Computed values

| formula | system | method | remark | quadrupole coupling C_Q of ¹⁷O [MHz] |
|---|---|---|---|---|
| amorphous phase of In-Ga-Zn-O with 2:3:1 cation stoichiometry | O atom (bonded to 1 In, 1 Ga and 2 Zn at 1.87 to 2.19 Å), defect-free quenched configuration #3 | r2SCAN with semicore states | such values missed their lab check; a learned potential made the glass | 2.44 |